First-principles data

## the reaction Ir(acac)2* + H* → Ir(acac)* + Hacac* on Si-terminated IrSi(011) (axes b < a < c), Hacac: acetylacetone (enol), acac: acetylacetonate
harmonic transition-state theory on RPBE//rev-vdW-DF2 results
remark: a much lower path may exist; only an estimate, as no saddle converged
log10 of the forward rate constant in s⁻¹ (200 °C, per site at unit coverages): -5.7
log10 of the forward rate constant in s⁻¹ (300 °C, per site at unit coverages): -2.7
log10 of the forward rate constant in s⁻¹ (400 °C, per site at unit coverages): -0.5
log10 of the backward rate constant in s⁻¹ (300 °C, per site at unit coverages): 0.3